zinc-blende InSb [F-43m], F interstitial / DFT-HSE06 / r$_{min}$(F–Sb), charge state q = +1 2.06 Å / r$_{min}$(F–In), charge state q = -1 2.42 Å